Calculated properties

Ge (Fd-3m), ordered alloy with Si substituting for 1 of 8 Ge atoms, neutral Ge7Si supercell, space group P-43m, uniaxial tension along [111], all other stress components relaxed by r2SCAN => min. Ge-Si distance at max. stress (neighbors defined at zero strain) 2.45 Å, maximum Ge–Si bond length at peak stress (bonds as defined in the unstrained crystal) 2.81 Å, smallest germanium–germanium separation at maximum stress between atoms that were neighbours at zero strain 2.49 Å, maximum Ge-Ge distance at maximum stress among pairs that are neighbors at zero strain 2.85 Å